DFT results

[DFT-r2SCAN] CoNi3Cu4 (Cmm2): average DOS within approximately ±0.2 eV of the Fermi level = 0.720 states/eV per atom, near-EF spin polarization = -57.11 %, highest spin magnetic moment among all atomic sites = 1.931 μ_B